DFT results

DFT-HSE06 run on orthorhombic Pb4CdS5 (Immm, no. 71), (100) face, d_slab = 8.2 Å finished: γ_surf = 0.25 J/m2
DFT-PBEsol run on cubic CaAuAgIn (F-43m, no. 216), (110) face, d_slab = 7.3 Å finished: vacuum work function = 3.59 eV
DFT-r2SCAN run on ilmenite-type NaMnCl3, neutral Na vacancy, supercell size: 30 atoms, reference: pure elements finished: E_form = 3.98 eV
HISS run on Cs3LaI6 (P42/m) finished: theoretical largest gap near EF = 4.665 eV, theoretical energy separation between the highest filled and lowest empty states = 4.665 eV
DFT-r2SCAN run on trigonal LiRhS2 (P-3m1, no. 164) finished: elastic modulus C44 = 32.10 GPa, VRH Poisson's ratio = 0.266, speed of sound (longitudinal, polycrystalline) = 5.378 km/s, transverse acoustic velocity vT in polycrystalline form = 3.039 km/s, Debye temperature from elastic wave velocities = 401.8 K
B1WC run on Be3ZnTe4 (P-43m) finished: theoretical electronic band gap = 2.69 eV
PET-OMat-S (machine-learned potential) run on In3GaAs2Sb2 (Pmm2), Pb substituting for In (site 2 of 2), 1 in 12 finished: substitution energy = 0.77 eV
DFT-r2SCAN run on monoclinic GaAlS2Se (Cm, no. 8), neutral Al vacancy, simulation box of 30 atoms (remark: doubtful) finished: total spin moment per cell = 1 μB
DFT-PBEsol run on orthorhombic V6W5Mo (Immm, no. 71), (001) face, d_slab = 19.3 Å finished: electronic DOS in a window of about ±0.2 eV centered on the Fermi energy = 0.841 states/eV per atom
DFT-HSE06 run on tetragonal KNaTlPO4 (I-4, no. 82) finished: formation energy = -2.03 eV/atom
DFT-r2SCAN run on D019 TiAl3, neutral Ti vacancy, simulation box of 48 atoms finished: electronic DOS in a window of about ±0.4 eV centered on the Fermi energy = 0.460 states/eV per atom
N12-SX run on orthorhombic CsAlSe2 (Ama2, no. 40) finished: theoretical lowest direct band-gap energy E_dir = 3.798 eV
HSE06@PBE run on orthorhombic SnGe3O8 (Cmmm, no. 65) finished: theoretical largest gap near EF = 3.109 eV, theoretical energy separation between the highest filled and lowest empty states = 3.109 eV
DFT-PBEsol run on Co2ZnAl3 (P4/mmm), (101) surface, 8.2 Å film finished: vacuum work function = 4.19 eV
DFT-PBEsol run on orthorhombic MnFe2PtNi4 (Amm2, no. 38) finished: formation energy = -0.07 eV/atom
DFT-r2SCAN run on triclinic In2Al4As3Sb3 (P1, no. 1), As-site S (next to 3 Al and 1 In), substituted fraction x = 1/6 finished: unit cell dimension a = 4.304 Å, b = 7.392 Å, unit-cell parameter c = 11.37 Å, average distance from the dopant site to its 4 nearest neighbors = 2.593 Å, change in average atomic volume = 0.316 %
DFT-PBEsol run on tetragonal LaSc5Al4 (P4/mmm, no. 123), (110) face, d_slab = 9.5 Å finished: electronic DOS in a window of about ±0.2 eV centered on the Fermi energy = 0.889 states/eV per atom
DFT-PBEsol run on PtNi5Al6 (Cmmm), (010) surface, 12.3 Å film finished: vacuum work function = 4.81 eV
DFT-r2SCAN run on Nb2CSe2, sheet finished: vacuum work function = 5.23 eV
HSE12 run on monoclinic NaAlP2Se6 (C2, no. 5), isolated sheet, 2-layer (remark: doubtful: differences from other cells or methods may come from unequal k-meshes, smearings or other settings) finished: theoretical lowest direct band-gap energy E_dir = 3.490 eV
DFT-r2SCAN run on Sc2Ni3Zn (P63/mmc) finished: formation energy = -0.49 eV/atom
DFT-HSE06 run on rhombohedral InGa3Al4P8 (R3m, no. 160), Al-site Ge (site 2 of 4), substituted fraction x = 1/12 (remark: doubtful: the k-mesh, or the interpolation on it, may be too coarse) finished: theoretical largest gap near EF = 1.125 eV, total spin moment per cell = 1 μB, maximum local spin moment = 0.119 μB
DFT-PBEsol run on MoB (I41/amd), (100) surface, 4.7 Å film finished: electronic DOS in a window of about ±0.2 eV centered on the Fermi energy = 0.741 states/eV per atom
r2SCAN+SOC run on Th3P4-type La3Se4, La-site Zr, substituted fraction x = 1/12 finished: substitution energy = 2.35 eV